Crystal & Case & Functional & Remark & Energy relative to 1 perovskite SrTiO3 + 1 rock-salt SrO [meV per formula unit] \\
\hline
Ruddlesden-Popper Sr2TiO4 & stress-free & LDA & not checked against measurements & -190.1 \\